Calculations on the etch step Br2(g) → Br (on a further Ge and a further Ge) + Br (on a further H), with the surface's Ge-Ge and Ge-H parted, which frees HBr (the first reaction of Br2 near the Ge-Ge back bond of (*Ge)(*GeH)2GeH) on H/Ge(110) at a coverage of one H on every top-layer Ge atom (1.36 nm² cell) with r2SCAN+rVV10 (remark: so low a frequency is only rough) yield a lower limit for the imaginary reaction-coordinate frequency of the activated complex of 56 cm⁻¹.